DFT results

At the HSE06 level, a Sn-for-Hf substitution (Sn_Hf) in zircon-type hafnium orthosilicate (charge +1, spin 1/2, about C1 symmetry, nucleus: Si with 4 O at 1.60 to 1.66 Å, 1.66 Å from the atom with the most spin) (remark: the isotropic part lacks core polarization) shows an isotropic hyperfine interaction with the ²⁹Si nucleus of 21.6 MHz and a silicon-29 dipolar hyperfine coupling constant (A∥ − A_iso)/2 of -0.88 MHz.
At the r2SCAN on HSE06 geometries level, an Au-for-Si substitution (Au_Si) in 3C-silicon carbide (F-43m) (3C polytype, charge 0, spin 3/2, about Td symmetry, nucleus: Si with 4 C at 1.89 Å, 4.36 Å from the atom with the most spin, mean of 6 alike) (remark: the isotropic part lacks core polarization) shows an isotropic hyperfine interaction with the ²⁹Si nucleus of 0.51 MHz and a silicon-29 dipolar hyperfine coupling constant (A∥ − A_iso)/2 of -0.10 MHz.
At the r2SCAN on HSE06 geometries level, a Cd-for-Si substitution (Cd_Si) in low quartz (silicon dioxide) (charge +2, spin 2, about C2 symmetry, nucleus: Si with 4 O at 1.60 to 1.63 Å, 3.44 Å from the atom with the most spin, mean of 2 alike) (remark: a lower, rearranged state exists; the ground state is unsure; the isotropic part lacks core polarization) shows an isotropic hyperfine interaction with the ²⁹Si nucleus of 1.34 MHz and a silicon-29 dipolar hyperfine coupling constant (A∥ − A_iso)/2 of -0.15 MHz.
According to DD-PBE0 on HSE06 geometries, a S–F defect pair (S_Si–F_i) in silicon (charge 0, spin 1/2, about Cs symmetry, nucleus: Si with 1 F at 1.62 Å and 3 Si at 2.32 to 2.33 Å, 4.42 Å from the atom with the most spin) (remark: probably depends on the cell's size; sensitive to the k-mesh; the isotropic part lacks core polarization) has an isotropic hyperfine interaction with the ²⁹Si nucleus of -17.8 MHz and a silicon-29 dipolar hyperfine coupling constant (A∥ − A_iso)/2 of -1.59 MHz.
At the PBEsol on HSE06 geometries level, C on O's site next to Si on Zr's site in monoclinic ZrO2 (P21/c) (charge -1, spin 1/2, on the O site with 4 Zr at a mean 2.21 Å, about C1 symmetry, nucleus: Si with 3 O at 1.66 to 1.73 Å and 1 C at 1.86 Å, part of the defect, 1.86 Å from the atom with the most spin) (remark: this charge is never the stable one; the isotropic part lacks core polarization) shows an isotropic hyperfine interaction with the ²⁹Si nucleus of 40.5 MHz and a silicon-29 dipolar hyperfine coupling constant (A∥ − A_iso)/2 of -1.36 MHz.
At the r2SCAN on HSE06 geometries level, a Tc-for-Si substitution (Tc_Si) in beta-silicon nitride (charge +2, spin 1/2, about Cs symmetry, nucleus: Si with 4 N at 1.71 to 1.78 Å, 3.02 Å from the atom with the most spin, mean of 2 alike) (remark: the isotropic part lacks core polarization) shows an isotropic hyperfine interaction with the ²⁹Si nucleus of -19.4 MHz and a silicon-29 dipolar hyperfine coupling constant (A∥ − A_iso)/2 of -2.20 MHz.
At the PBEsol on HSE06 geometries level, a N-for-O substitution (N_O) in zircon-type ZrSiO4 (charge +2, spin 1/2, about C1 symmetry, nucleus: Si with 4 O at 1.60 to 1.78 Å, 2.58 Å from the atom with the most spin) (remark: a lower, rearranged state exists; the isotropic part lacks core polarization) shows an isotropic hyperfine interaction with the ²⁹Si nucleus of -24.3 MHz and a silicon-29 dipolar hyperfine coupling constant (A∥ − A_iso)/2 of -3.58 MHz.
At the r2SCAN on HSE06 geometries level, a B–P defect pair (B_Si–P_Si) in disilicon dinitride oxide (Cmc21) (charge +1, spin 1/2, about C1 symmetry, nucleus: Si with 1 O at 1.60 Å and 3 N at 1.70 to 1.81 Å, 1.81 Å from the atom with the most spin) (remark: not fully relaxed; the isotropic part lacks core polarization) shows an isotropic hyperfine interaction with the ²⁹Si nucleus of 26.8 MHz and a silicon-29 dipolar hyperfine coupling constant (A∥ − A_iso)/2 of 0.34 MHz.
According to HSE06, an Ag-for-Si substitution (Ag_Si) in zincblende SiGe (an ordered alloy, charge -2, spin 1/2, about C1 symmetry, nucleus: Si with 4 Ge at 2.39 to 2.41 Å, 6.06 Å from the atom with the most spin) (remark: the isotropic part lacks core polarization) has an isotropic hyperfine interaction with the ²⁹Si nucleus of -20.3 MHz and a silicon-29 dipolar hyperfine coupling constant (A∥ − A_iso)/2 of -3.20 MHz.
At the HSE06 level, Si on Hf's site next to Sn on Hf's site in monoclinic HfO2 (P21/c) (charge +1, spin 1/2, about C1 symmetry, nucleus: Si with 4 O at 1.64 to 1.67 Å, part of the defect, 2.84 Å from the atom with the most spin) (remark: the isotropic part lacks core polarization) shows an isotropic hyperfine interaction with the ²⁹Si nucleus of 16.1 MHz and a silicon-29 dipolar hyperfine coupling constant (A∥ − A_iso)/2 of -0.61 MHz.